{"compound": "LaPd2Sn2", "space_group": "C2/m", "method": "r²SCAN", "principal component of the electric field gradient at the lanthanum site [×10²¹ V/m²]": -7.06, "(Vxx − Vyy)/Vzz at the La site": 0.37, "magnitude of the La quadrupole coupling constant [MHz]": 35.2, "highest La NQR frequency [MHz]": 7.43, "principal component of the electric field gradient at the palladium site [×10²¹ V/m²]": -2.88, "(Vxx − Vyy)/Vzz at the Pd site": 0.67}
{"compound": "monoclinic Al3NiNaCl12", "space_group": "P2_1/c", "method": "r²SCAN+U+rVV10", "principal component of the electric field gradient at the sodium site [×10²¹ V/m²]": -0.39, "(Vxx − Vyy)/Vzz at the Na site": 0.48, "magnitude of the Na quadrupole coupling constant [MHz]": 0.971, "highest Na NQR frequency [MHz]": 0.504, "principal component of the electric field gradient at the nickel site [×10²¹ V/m²]": -1.23, "(Vxx − Vyy)/Vzz at the Ni site": 0.85}
{"compound": "trigonal GaEuTeO6", "space_group": "P312", "method": "r²SCAN", "principal component of the electric field gradient at the oxygen site [×10²¹ V/m²]": 9.87, "(Vxx − Vyy)/Vzz at the O site": 0.76, "magnitude of the O quadrupole coupling constant [MHz]": 6.11, "highest O NQR frequency [MHz]": 1.68}
{"compound": "Hf4ZnC2Bi", "space_group": "P-6m2", "method": "r²SCAN", "principal component of the electric field gradient at the bismuth site [×10²¹ V/m²]": -50.2, "(Vxx − Vyy)/Vzz at the Bi site": 0.00, "magnitude of the Bi quadrupole coupling constant [MHz]": 512, "highest Bi NQR frequency [MHz]": 85.3}
{"compound": "orthorhombic InCuTlF6", "space_group": "Imma", "method": "r²SCAN+U", "principal component of the electric field gradient at the thallium site [×10²¹ V/m²]": -6.51, "(Vxx − Vyy)/Vzz at the Tl site": 0.64, "principal component of the electric field gradient at the copper site [×10²¹ V/m²]": 28.9, "(Vxx − Vyy)/Vzz at the Cu site": 0.08, "magnitude of the Cu quadrupole coupling constant [MHz]": 154, "highest Cu NQR frequency [MHz]": 76.8}
{"compound": "orthorhombic InPtPd4", "space_group": "Cmmm", "method": "r²SCAN", "principal component of the electric field gradient at the indium site [×10²¹ V/m²]": 1.29, "(Vxx − Vyy)/Vzz at the In site": 0.34, "magnitude of the In quadrupole coupling constant [MHz]": 24.0, "highest In NQR frequency [MHz]": 3.97}
{"compound": "Ca6Pd3Cu", "space_group": "P21/m", "method": "r²SCAN", "principal component of the electric field gradient at the copper site [×10²¹ V/m²]": -3.27, "(Vxx − Vyy)/Vzz at the Cu site": 0.69, "magnitude of the Cu quadrupole coupling constant [MHz]": 17.4, "highest Cu NQR frequency [MHz]": 9.34}
{"compound": "Ta3Se4", "space_group": "P63/m", "method": "r²SCAN", "principal component of the electric field gradient at the tantalum site [×10²¹ V/m²]": -6.56, "(Vxx − Vyy)/Vzz at the Ta site": 0.68, "magnitude of the Ta quadrupole coupling constant [MHz]": 503, "highest Ta NQR frequency [MHz]": 102}